Computed values

We ran PET-OMAD-S (machine-learned potential) on Pb₅Zr₃Ti₂O₁₅ in Cm (uniaxial [100] strain of -1%) and found that its mean atomic volume is 14 Å^3/atom.
We ran GGA-PBE on a sheet of GdLaBr6 and found that its avg. NN distance rNN is 2.863 angstrom, its thickness between the outermost atoms is 3.294 angstrom, its a-axis length is 7.585 angstrom and its average distance from the La site to its 6 nearest neighbors is 2.961 angstrom.
We ran HSE06@PBE on In₃GaSe₄ in P3m1 ((0001) biaxial strain, ε = -2%) and found that its calculated lowest direct band-gap energy E_dir is 1.400 eV.
When HfTi3O8 in Immm is calculated with AM05, the mean atomic volume is 11 Å^3/atom.